Calculated properties

Formula  System  Theory  Remark  E_removal (neutral Cl to infinite separation, unrelaxed) [eV]
Si(111), with one Cl on each top Si atom  recoil ejection of Cl from the surface, kick 25° from the outward normal at a random open azimuth to the Cl atom, which has 1 Cl-Si bond to the surface and is outermost, 1.15 nm² cell at 0 K  PBEsol on r²SCAN geometries  the same calculation in r2SCAN missed its lab check on differences between elements' cohesive energies  4.29